lanthanum lutetium oxide (LaLuO3) (P3m1) by DFT (PBEsol) -> C13 90.49 GPa, C33 156.2 GPa, C44 71.00 GPa, VRH Poisson's ratio 0.390, longitudinal wave velocity of the polycrystalline aggregate 4.609 km/s, vt (polycrystal) 1.957 km/s
InGaSe2 (P6_3mc) by PET-OMAD-S+D3(BJ) (machine-learned potential) -> lowest Γ-point phonon frequency excluding acoustic modes (imaginary reported as negative) 19.28 cm^-1